First-principles data

the (001) ordered LaGe₀.₅Si₀.₅ surface in P2₁/m was studied in RPBE (remark: on (001), with the saddle 0.02 eV below the gas), where its dissociative adsorption barrier of gas-phase N₂ (RPBE) equals 0.00 eV.
Within DFT (r2SCAN), Mg₂₂SnTe₂₄ in Pmm2 is found to have a shear modulus G of 13 GPa and a tensile modulus of 35 GPa.
Within r2SCAN+rVV10, Sn₃O₄F₄ in P2₁/c is found to have a calculated E_gap of 2.57 eV.
Within r2SCAN+rVV10, TaNi₅TeSe in Cmmm is found to have a mass density of 9.03 g/cm3, an atomisation energy per atom of 5.07 eV/atom and an electronic DOS g(EF) of 0.397 per eV per atom.